Simulation summary

Crystal; Space group; Functional; Remark; Energy of mixing from VTaNbC3 and VCrNbC3 in the Imm2 structure [meV/atom]
V2TaCrNb2C6; C2, No. 5; LDA; "not the ground state; doubtful: it includes the strain energy of another functional's geometry"; 8.012